Cd6SeS5 (space group Cm) by r2SCAN → calculated band gap 1.43 eV
w-boron nitride, (10-10) facet, 13.2 Å film by PBE → calculated band gap 3.85 eV; vs experiment: bulk BN (phase not stated): band gap 6.4 eV (300 K, indirect)
HZO (HfZrO₄) (space group Pc) by PBE0@PBE → calculated band gap 6.75 eV
Ge₂SiSn (space group I-42d), (110) facet, 10.3 Å film, hydrogen-capped by GLLB-SC → calculated band gap 1.52 eV
tin dioxide (SnO₂) (space group P6₃mc), free-standing 2D crystal, 2 layers by r2SCAN+D3(BJ) → calculated band gap 2.94 eV; vs experiment: bulk SnO2 (P42/mnm): band gap 3.6 eV (bulk)
B1 sodium bromide, (001) facet, 9.1 Å film by HSE06@PBE → calculated band gap 5.31 eV; vs experiment: bulk NaBr (NaCl structure, Fm-3m): band gap 7.5 eV (approximate value)
AgInY (space group I4mm), (110) facet, 7.4 Å film by PBE → calculated band gap 0.00 eV
MoSTe₃W (space group C2/m), free-standing 2D crystal, 2 layers by PBE → calculated band gap 0.97 eV